DFT results

When the (101) surface plane of Ti4FeZn (P4/mmm, no. 123) (11.3-Å-thick slab) is calculated with r²SCAN, the electron work function is 3.2 eV.